Simulation summary

According to WC, copper gallium sulfide (CuGaS2) (space group Pmm2, orthorhombic) has an energy relative to the I-42d order of 8.494 meV/atom.
At the DFT (PBE) level, copper indium diselenide (CuInSe2) (space group Amm2, orthorhombic) shows an energy relative to the I-42d order of 55.56 meV/atom.
At the PBE+rVV10L level, copper gallium diselenide (CuGaSe2) (space group Cm, monoclinic) (remark: doubtful: it includes the strain energy of another functional's geometry) shows an energy relative to the I-42d order of 62.42 meV/atom.
At the GFN1-xTB (tight binding) level, In2PAs (space group Pmm2) shows an energy relative to the I-42d order of 0.582 meV/atom.
At the DFT (PBEsol) level, cadmium germanium arsenide (CdGeAs2) (space group Aem2, orthorhombic) shows an energy relative to the I-42d order of 30.40 meV/atom.